First-principles data

Formula; Space group; Case; Theory; Result
Lu4 O12 Ti3; R-3, rhombohedral; under 8 GPa; PBEsol; harmonic average of the effective mass of holes over crystal directions 0.890 m_e
B1 Sb1; -; atomically thin sheet, in-plane ε_xx = ε_yy = +2.4%; revPBE; E_vac − E_CBM 4.0 eV
Hf1 Nb1 O8 Ti2; Cm, monoclinic; biaxial ε_∥ = +0.8%, (100) plane; PBEsol; "a-axis lattice constant 12.34 Å; cell parameter along the b axis 3.933 Å; length of lattice vector c 6.728 Å; ρ_calc 5.281 g/cm3; mean nearest-neighbour distance 1.911 Å; smallest first-neighbour distance of hafnium 1.986 Å"
O7 Si2 Y2; P2_1/m, monoclinic; uniaxially strained by -1% along [100]; PBE; electron effective mass 0.49 m_e